Calculated properties

| crystal | system | functional | remark | result |
|---|---|---|---|---|
| amorphous mixed oxide of indium, gallium and zinc in the atomic proportions 1:3:6 | Ga atom (bonded to 4 O; 2.26 Å from the defect) at interstitial H (charge -1; as a hydroxyl; nearest metals Ga at 2.3 Å, Zn at 2.4 Å, Zn at 2.5 Å, Zn at 2.6 Å and Zn at 2.6 Å) | r2SCAN meta-GGA | not checked against measurements; a learned potential made the glass; metals trap two of the electrons, and in HSE06 such forms are almost never as stable as charge +1; includes a lasting rearrangement of the glass; without the cell's charged background, about 0.2 eV higher per unit of positive charge; with the core hole its sign may differ | initial-state Ga 1s core-level binding energy shift relative to the Ga average in the defect-free film 0.08 eV; initial-state ΔBE(Ga 1s) vs. the same atom without the defect -0.37 eV |
| bare W(110) | C atom (in C3H9Si; bonded to 3 H and Si) of reacted SiMe3Cl (split into C3H9Si (on W) and Cl (on W)), coverage 0.88 per nm² | r2SCAN on r2SCAN+rVV10 geometries | other products may be lower | Q$_{Bader}$ of C (ground state) -0.74 e; Bader charge on core-ionised C, counting the hole's positive charge -1.40 e; core-hole-induced increase in the adsorbate's Bader electron count (overestimates CT) 0.59 |